Simulation summary

crystal & symmetry & functional & formation energy from the elements [eV/atom] \\
\hline
YFe5Pt4 & Cmmm & DFT-r2SCAN & -0.41 \\